Calculated properties

tin diselenide [#166] (at a pressure of 1.5 GPa) was studied in r²SCAN+rVV10 (remark: without LO-TO splitting), where its highest Γ-point phonon frequency equals 255 cm-1.